Task: estimate the r²SCAN result for MgCr4Pd5Pt2 in P4/mmm.
Answer: net moment 0.0 μB/atom

Task: estimate the r²SCAN result for DyNi2P2 in I4/mmm.
Answer: shear modulus 93 GPa and Young's modulus 234 GPa

Q: What does HSE06 with spin-orbit coupling give for LiAg3HfTe4 in P-43m?
A: The calculated band gap is 2.2 eV.

Task: estimate the HSE06 without dispersion (on r2SCAN+rVV10's structures) result for AlWO3(OH)3 in P63 (scheme: MBD-FI, parts: layers).
Answer: exfoliation energy in HSE06 without a dispersion term 44.1 meV/Å²

Task: estimate the r2SCAN+rVV10 result for zincblende RuC.
Answer: shear modulus 72 GPa and Young's modulus 200 GPa

Task: estimate the r²SCAN result for Ti4Au4N3 in P-6m2.
Answer: net moment 0.0 μB/atom

Q: What does r2SCAN+rVV10 give for KZr6Te2 in I4/mmm?
A: The density is 6.18 g/cm³, the energy above competing phases is 76 meV/atom, the cohesive energy is 5.17 eV/atom and the states at Fermi level is 1.02 per eV per atom.

Q: What does r²SCAN give for Sc5Hf3N8 in R-3m?
A: The volume is 11 Å³/atom.

Q: What does r2SCAN+U give for Ni(IO3)2 in P3?
A: The shear modulus is 26 GPa and the Young's modulus is 63 GPa.

Task: estimate the HSE result for KS9 in C2.
Answer: calculated least direct gap 2.71 eV

As measured, SnS2 (CdI2 type (C6), P-3m1) has a smallest direct gap of 2.88 eV (direct transition, optical absorption).
Q: What does r2SCAN+rVV10 give for SnS2 in I-42d?
A: The calculated least direct gap is 2.14 eV.

Q: What does r2SCAN+rVV10 give for RbTa7Mo2N10 in P63/mmc?
A: The elongation of the equilibrium shape is 1, the flatness of the equilibrium shape is 6.92, the share of the equilibrium shape on its main form of face is 79 %, the mean surface energy of the equilibrium shape is 0.89 J/m², the formation energy of a 5 nm particle is -1.009 eV per atom and the sphericity of the equilibrium shape is 0.52.

Q: What does r2SCAN, against HSE06's band edges give for Si on P's site in chalcopyrite ZnGeP2 in I-42d?
A: The defect's acceptor level, above the valence-band top is 0.25 eV, the defect's deepest level, from the nearer band edge is 0.25 eV, the peak energy of the acceptor's emission is 1.49 eV and the defect's classical barrier to capture is 3.63 eV.

Task: estimate the RPBE result for NiFeHfTi2Mo17S39 (001) in P1 (remark: relaxed again to a volume 13% larger than its try's).
Answer: adsorption energy of H by RPBE -0.18 eV, adsorption energy of OH by RPBE 0.00 eV and adsorption energy of H less that of OH by RPBE -0.18 eV

Q: What does r²SCAN give for TcBe3 (0001) in P63/mmc?
A: The surface energy is 2.3 J/m2.

Q: What does r²SCAN give for SrLaScHfO6 in Pc?
A: The net moment is 0.0 μB/atom.

Task: estimate the r2SCAN+rVV10 result for Cu3AsTe4 in I-42m.
Answer: shear modulus 22 GPa and Young's modulus 59 GPa

Q: What does r²SCAN give for Ba3PtZrSe2S4 in Cc?
A: The volume is 27 Å³/atom.

Task: estimate the r²SCAN result for TaNi4Be in P4/nmm.
Answer: volume 11 Å³/atom

Task: estimate the HSE result for NaLiZnTe2 in P3m1.
Answer: calculated band gap 1.8 eV

Q: What does HSE give for Zn2(NH2)F3 in Cmcm?
A: The calculated least direct gap is 5.13 eV.

Q: What does r²SCAN give for Ti2CoBeAl2 in Cmcm?
A: The energy of formation is -0.4 eV/atom.

Q: What does fully quasi-harmonic phonons in HSE06 (with r2SCAN's k-mesh correction) give for Sr4GeSi3O8(OH)8 in P2?
A: The mean linear thermal expansion at 300 K in the full quasi-harmonic approximation by HSE06 is 13.2 10⁻⁶/K.

Task: estimate the r2SCAN+U result for MgNiO2 in P4/mmm.
Answer: shear modulus 124 GPa and Young's modulus 305 GPa

Q: What does r²SCAN give for Ti5Ge4 in Pnma?
A: The elongation of the equilibrium shape is 1.01, the flatness of the equilibrium shape is 1.04, the share of the equilibrium shape on its main form of face is 17 %, the mean surface energy of the equilibrium shape is 1.79 J/m², the formation energy of a 5 nm particle is -0.515 eV per atom and the sphericity of the equilibrium shape is 0.97.

Task: estimate the r2SCAN+rVV10 result for KLaAuAs in P4/mmm.
Answer: bulk modulus 43 GPa

Q: What does r²SCAN give for the (021) surface of NbFeSi2 in Pbam?
A: The surface energy is 2.0 J/m2.

Task: estimate the r²SCAN result for Mn2Ni3Ga (100) in C2/m.
Answer: surface energy 1.6 J/m2

Task: estimate the r²SCAN result for Ba8Sr7Eu(O2)16 in P1.
Answer: calculated band gap 0.5 eV

Task: estimate the TDDFT on the F centre (PBE0, in an embedded cluster) result for Cs2MgBr2Cl2 in I4/mmm.
Answer: mean energy of the F centre's absorption band by TDDFT 2.95 eV, photon energy of the lowest part of the F centre's band by TDDFT 2.37 eV and splitting of the F centre's band by TDDFT 0.87 eV

Q: What does r²SCAN give for Pd5Cd in C2/m (remark: the magnetic order is undecided)?
A: The largest atomic moment is 0.19 μB, the magnetisation is 0.08 T, the size of the spin polarisation at Fermi level is 39 % and the lead of parallel spins over the best other order is 2 meV per magnetic atom.

Task: estimate the r²SCAN result for Sc2FeRh in Fm-3m.
Answer: energy of formation -0.5 eV/atom